Calculated properties

TaVC2 (P4/mmm), (1 1 0) surface, 10.9 Å film | DFT (PBE) | average distance from each atom to its closest neighbor 2.103 Å | slab thickness between the outermost nuclei 8.812 Å | minimum nearest-neighbour distance 1.978 Å